Calculated properties

Task: estimate the rev-vdW-DF2 result for a single Hf impurity on a subsurface Co site 4.0 Å deep in ferromagnetic Co(0001) (remark: this method missed its lab check on pure metals).
Answer: reaction energy for substituting Hf for Co, consuming solid Hf and forming ferromagnetic solid Co -0.03 eV

Task: estimate the RPBE on rescaled rev-vdW-DF2 geometries result for Co in place of one Ir atom 1.8 Å below the Ir(100) surface (remark: the same calculation in rev-vdW-DF2 missed its lab check on pure metals; the real surface reconstructs, unlike this one; its moment differs between functionals, so its structure may too).
Answer: E_sub (Co replacing Ir, vs. solid Ir and FM solid Co) 0.06 eV and energy of segregation from the corresponding site 3.8 Å deep to this site (negative if favorable) -0.07 eV

Q: What does rev-vdW-DF2 give for Cu in place of one Si atom 4.4 Å below the Si-terminated tetragonal WSi2(112) surface (remark: this method missed its lab check on pure metals)?
A: The Cu-for-Si substitution energy vs. solid copper and silicon is 1.53 eV.

Task: estimate the PBEsol on r2SCAN geometries result for an Al atom occupying an Hf site in amorphous Hf₄₁Si₁₁N₄₈ (site-averaged) (remark: not checked against measurements; a learned potential made the glass).
Answer: substitutional formation energy referenced to bulk Al and bulk Hf 1.92 eV

Task: estimate the r2SCAN+rVV10 on rescaled rev-vdW-DF2 geometries result for Sc in place of one Al atom 4.9 Å below the Al/Sc-terminated Al3Sc(111) surface (remark: the same calculation in rev-vdW-DF2 missed its lab check on pure metals).
Answer: Sc-for-Al substitution energy vs. solid scandium and aluminum 0.83 eV

Q: What does BEEF-vdW on rescaled rev-vdW-DF2 geometries give for Ta in place of one Ir atom 0.3 Å below the Al/Ir-terminated IrAl(110) surface (remark: the same calculation in rev-vdW-DF2 missed its lab check on pure metals)?
A: The Ta-for-Ir substitution energy vs. solid tantalum and iridium is 1.56 eV and the energy of segregation from the corresponding site 4.4 Å deep to this site (negative if favorable) is -1.34 eV.

Task: estimate the rev-vdW-DF2 result for the NiAl(110) slab with one P atom substituted at the Al site 4.2 Å below its Al/Ni-terminated surface (remark: this method missed its lab check on pure metals).
Answer: E_form(P_Al) with respect to PH₃(g) − 3/2 H₂(g) and solid Al 0.85 eV

Task: estimate the RPBE on rescaled rev-vdW-DF2 geometries result for substitutional Nb at the Co site 0.7 Å below the Si-terminated CoSi₂(111) surface (remark: the same calculation in rev-vdW-DF2 missed its lab check on pure metals; the thin clean slab is slightly more stable with its upper planes slid).
Answer: reaction energy for substituting Nb for Co, consuming solid Nb and forming ferromagnetic solid Co 1.23 eV and energy of segregation from the corresponding site 3.8 Å deep to this site (negative if favorable) -0.62 eV

Q: What does rev-vdW-DF2 give for the S_Ni substitutional defect in the first atomic layer of the Ni-terminated δ-Ni₂Si(100) surface (b < a < c setting, S relaxes off-site) (remark: this method missed its lab check on pure metals; the clean slab may be magnetic; run without spin, though it may be magnetic; metastable, as the impurity lies lower away from the site)?
A: The ΔE_subst with H₂S(g) → S + H₂(g) as the S source and ferromagnetic Ni(s) as the Ni sink is -0.87 eV.

Q: What does BEEF-vdW on rescaled rev-vdW-DF2 geometries give for the Ti_Rh defect 4.3 Å below the Rh(111) surface (remark: the same calculation in rev-vdW-DF2 missed its lab check on pure metals)?
A: The Ti-for-Rh substitution energy vs. solid titanium and rhodium is -2.35 eV.

Q: What does r2SCAN give for an Li atom occupying an Ta site in amorphous Ta₄N₅ (site-averaged) (remark: not checked against measurements; a learned potential made the glass)?
A: The substitutional formation energy referenced to bulk Li and bulk Ta is -0.12 eV.

Task: estimate the rev-vdW-DF2 result for a single Pd_Al defect 2.8 Å beneath the Al-terminated RuAl(100) surface (remark: this method missed its lab check on pure metals).
Answer: Pd-for-Al substitution energy vs. solid palladium and aluminum 1.99 eV and energy of segregation from the corresponding site 5.8 Å deep to this site (negative if favorable) -0.27 eV

Q: What does RPBE on rescaled rev-vdW-DF2 geometries give for Si in place of one Ta atom 4.2 Å below the Si-terminated TaSi2(10-12) surface (remark: the same calculation in rev-vdW-DF2 missed its lab check on pure metals)?
A: The Si-for-Ta substitution energy vs. solid silicon and tantalum is 3.89 eV.

Task: estimate the PBEsol on r2SCAN geometries result for an Mg atom occupying an Ta site in amorphous Ru₅₀Ta₅₀ (site-averaged) (remark: not checked against measurements; a learned potential made the glass; only 2 sites gave a value).
Answer: substitutional formation energy referenced to bulk Mg and bulk Ta 0.82 eV

Q: What does rev-vdW-DF2 give for the (112) slab of tetragonal MoSi₂ with one Cu atom substituted at the Mo site 5.0 Å below its Si-terminated surface (remark: this method missed its lab check on pure metals)?
A: The Cu-for-Mo substitution energy vs. solid copper and molybdenum is 2.85 eV.

Q: What does rev-vdW-DF2 give for Al in place of one Ti atom in the top plane of the Si/Ti-terminated C54-TiSi2(131) surface (lattice parameters a < b < c) (remark: this method missed its lab check on pure metals)?
A: The Al-for-Ti substitution energy vs. solid aluminum and titanium is 0.81 eV and the energy of segregation from the corresponding site 4.6 Å deep to this site (negative if favorable) is -1.87 eV.

Task: estimate the BEEF-vdW on rescaled rev-vdW-DF2 geometries result for one arsenic atom incorporated in gamma-phase TiAl at the aluminum lattice site 5.5 Å below the (110) surface terminated by aluminum (Miller indices in the 4-atom cell setting) (remark: the same calculation in rev-vdW-DF2 missed its lab check on pure metals).
Answer: E_form(As_Al) with respect to AsH₃(g) − 3/2 H₂(g) and solid Al -0.85 eV

Q: What does RPBE on rescaled rev-vdW-DF2 geometries give for S in place of one Si atom 1.4 Å below the Si-terminated NiSi2(111) surface (remark: the same calculation in rev-vdW-DF2 missed its lab check on pure metals; metastable, as the impurity lies lower away from the site)?
A: The S-for-Si substitutional energy with μ(S) = E(H₂S, gas) − E(H₂, gas) and μ(Si) = E(solid Si) per atom is 1.82 eV and the energy of segregation from the corresponding site 4.6 Å deep to this site (negative if favorable) is 0.18 eV.

Task: estimate the rev-vdW-DF2 result for H in place of one Si atom 4.9 Å below the Ni/Si-terminated NiSi(111) surface (axes b < a < c, H sits at the side of the vacancy, whose formation is included) (remark: this method missed its lab check on pure metals).
Answer: substitution energy (H taken from gaseous ½ H2, Si returned to solid Si) 1.67 eV

Q: What does r2SCAN+rVV10 on rescaled rev-vdW-DF2 geometries give for substitutional S at the Ir site 0.6 Å below the Si-terminated IrSi(011) surface (b < a < c setting, S relaxes off-site) (remark: the same calculation in rev-vdW-DF2 missed its lab check on pure metals)?
A: The S-for-Ir substitutional energy with μ(S) = E(H₂S, gas) − E(H₂, gas) and μ(Ir) = E(solid Ir) per atom is 0.34 eV.

Q: What does r2SCAN+rVV10 on rescaled rev-vdW-DF2 geometries give for the F_Pt defect 2.3 Å below the Pt(111) surface (remark: the same calculation in rev-vdW-DF2 missed its lab check on pure metals)?
A: The E_sub (F from HF(g) − ½H₂(g), Pt to Pt(s)) is 2.70 eV and the energy of segregation from the corresponding site 4.6 Å deep to this site (negative if favorable) is -0.16 eV.

Q: What does RPBE on rescaled rev-vdW-DF2 geometries give for Ag-doped stepped Ru(101̄5) (one dopant atom on the Ru site 3.9 Å below the surface) (remark: the same calculation in rev-vdW-DF2 missed its lab check on pure metals)?
A: The Ag-for-Ru substitution energy vs. solid silver and ruthenium is 1.74 eV.

Q: What does RPBE on rescaled rev-vdW-DF2 geometries give for Al in place of one Mo atom 4.1 Å below the Si-terminated Mo3Si(110) surface (remark: the same calculation in rev-vdW-DF2 missed its lab check on pure metals)?
A: The Al-for-Mo substitution energy vs. solid aluminum and molybdenum is 0.71 eV.

Task: estimate the r2SCAN+rVV10 on rescaled rev-vdW-DF2 geometries result for F in place of one Si atom 2.6 Å below the Si/Ti-terminated Ti5Si3(0001) surface (F relaxes off the site) (remark: the same calculation in rev-vdW-DF2 missed its lab check on pure metals; the slab may have a lower magnetic state).
Answer: E_sub (F from HF(g) − ½H₂(g), Si to Si(s)) 2.08 eV